Calculated properties

Calculations on the transition state for aqueous cleavage of the Sc-N bond in the ScF2(H2O)-NHSc(OH)2(H2O) cluster model of ScN by OH⁻ (3 further explicit waters, etchant at 1 mol/L, hydrolysis; at this point: Sc-N breaks and H transfer) with B3LYP-D4/C-PCM yield a distance between the central Sc and the leaving N of 2.786 Å and a magnitude of the imaginary vibrational frequency of 142 cm-1.

Calculations on Sc(N(CH3)2)3 + HCOOH → Sc(N(CH3)2)2(HCOO) + HN(CH3)2 (gas phase) with ωB97X-D3(BJ) yield a distance between the Sc and N atoms of the reacting bond in the first reactant of 2.00 Å, a BO_Mayer(Sc–N) of the reacting bond in reactant 1 of 0.88, a Sc Hirshfeld charge (first reactant) of 0.68 e, a R_H–O (reacting bond in reactant 2) of 0.97 Å and a Mayer's bond order for the reacting hydrogen-oxygen bond in the second-listed reactant of 0.95.